Computed values

According to r2SCAN, H interstitial defect in a low-density amorphous InGaZnO4 network (4.75 g cm⁻³) (charge -1, H coordinated to Ga at 1.56 Å, nearest-neighbour O of H at 2.71 Å) (remark: a learned potential made the glass; this method's wavenumbers just missed their lab check) has a highest harmonic wavenumber of H of 1919 cm-1 and a Bader charge of H of -0.40 e.